Simulation summary

Ba3Ge2Si2Te [#121], Va_{Te}[0] | r2SCAN+rVV10 | total magnetic moment change ΔM upon vacancy formation: 0.16 Bohr magnetons
Al7C3N3 [#186], Va_{N}[0] | r2SCAN meta-GGA | total magnetic moment change ΔM upon vacancy formation: 0.00 Bohr magnetons
LiNb7O12 [#14], Va_{O}[0] | r2SCAN meta-GGA | total magnetic moment change ΔM upon vacancy formation: 0.00 Bohr magnetons
rhombohedral germanium selenide, Va_{Se}[0] | r2SCAN+D4 | total magnetic moment change ΔM upon vacancy formation: 0.00 Bohr magnetons
N5Ti2W3 [#38], Va_{N}[0] | r2SCAN meta-GGA | total magnetic moment change ΔM upon vacancy formation: 0.00 Bohr magnetons
Cd2CuS4Zn [#121], Va_{Cu}[0] | r2SCAN meta-GGA | total magnetic moment change ΔM upon vacancy formation: 0.69 Bohr magnetons
AcAsSe4Sr4 [#87], Va_{Se}[0] | r2SCAN+rVV10 | total magnetic moment change ΔM upon vacancy formation: 0.00 Bohr magnetons
AsK3S22SbSm5Sr16 [#1], Va_{S}[0] | r2SCAN+rVV10 (remark: 4f moments left out) | total magnetic moment change ΔM upon vacancy formation: 0.94 Bohr magnetons
AgRb2Se2Te2V [#43], Va_{Ag}[0] | r2SCAN+rVV10 | total magnetic moment change ΔM upon vacancy formation: 0.00 Bohr magnetons
Cs11La13N2S20Se3 [#6], Va_{La}[0] | r2SCAN meta-GGA | total magnetic moment change ΔM upon vacancy formation: 1 Bohr magnetons
Ag8Al4Y [#139], Va_{Al}[0] | r2SCAN meta-GGA | total magnetic moment change ΔM upon vacancy formation: 0.00 Bohr magnetons
TiVRe10N6 [P-6m2], neutral N vacancy | r2SCAN meta-GGA | total magnetic moment change ΔM upon vacancy formation: 0.00 Bohr magnetons
BaPtSn2 [#63], Va_{Ba}[0] | r2SCAN meta-GGA | total magnetic moment change ΔM upon vacancy formation: 0.00 Bohr magnetons
CaN2Sn [#166], Va_{N}[0] | r2SCAN meta-GGA | total magnetic moment change ΔM upon vacancy formation: 1 Bohr magnetons
Ba2ZrWO6 [Fm-3m], neutral O vacancy | r2SCAN meta-GGA | total magnetic moment change ΔM upon vacancy formation: 0.10 Bohr magnetons
As4Au2La2Tb [#12], Va_{Tb}[0] | DFT-LDA (remark: 4f moments left out) | total magnetic moment change ΔM upon vacancy formation: 0.00 Bohr magnetons